Q: What does DFT-r2SCAN give for interstitial Cr at the 30° Shockley partial in Si [Fd-3m] (Burgers vector 1/6⟨112⟩, line along ⟨110⟩, glide plane (111), core structure: glide set, with its core atoms paired along the line, one defect per 15.4 Å of line)?
A: The nearest-neighbour distance of Cr in the bulk, charge state +1 is 2.47 Å, the Löwdin atomic charge on Cr in the bulk (q = +1) is 0.72 e and the Hirshfeld μ(Cr), bulk site, charge state +1 is 3.52 μ_B.

Task: estimate the transition-state theory on r²SCAN+rVV10 (no better than guessing on published processes) result for the initial uptake of bis(ethylcyclopentadienyl)ruthenium after the inhibitor butylphosphonic acid (100 Pa; a full layer wherever it stays) on bare Ru(0001) surface relative to amorphous HfO<sub>2</sub> with 6.7 OH nm⁻² (gas-phase precursor at a pressure of 10 Pa) (remark: this method missed its lab check on sticking probabilities; first steps on ideal surfaces, not a film's selectivity; one patch of a glass that a learned potential made; this approach missed its lab check on selectivity; uptake on HfO2 is rough; uptake on Ru(0001) may be too low).
Answer: lg of the substrate-to-substrate uptake rate ratio, Ru(0001) divided by HfO<sub>2</sub>, T = 150 °C -55.0 and lg of the substrate-to-substrate uptake rate ratio, Ru(0001) divided by HfO<sub>2</sub>, T = 250 °C -44.4

Task: estimate the HSE06 on r²SCAN geometries result for an O atom (bonded to 2 In and 2 Zn; 3.81 Å from the defect) at an O vacancy (charge +2; the missing O was bonded to 2 In and 2 Zn; nearest metals Zn at 1.8 Å, Zn at 2.4 Å, In at 2.6 Å, Zn at 2.6 Å and In at 2.7 Å) in amorphous oxide of In and Zn in the atomic ratio 1:3 (remark: such values missed their lab check; a learned potential made the glass).
Answer: ¹⁷O quadrupole coupling constant (C_Q) 2.40 MHz

Task: estimate the DFT-r2SCAN result for a Hf atom (bonded to 6 O at 1.98 to 2.40 Å and 1 N at 2.51 Å; 3.7 Å from the defect's centre; 2.7 Å into the monoclinic HfO2(010) from the electrode's outer plane) at Ti on Hf's site (3.3 Å into the monoclinic HfO2(010) from the electrode's outer plane) in a stack of monoclinic HfO2(010) between TiN(001) electrodes (remark: one small model of the interface; the stack has a lower, rebuilt form; includes a wider rearrangement of the stack).
Answer: Bader charge on Hf in the ground state 2.69 e and electron gain Δn at the core-hole site (bands within ~1 eV of E<sub>F</sub>) 0.52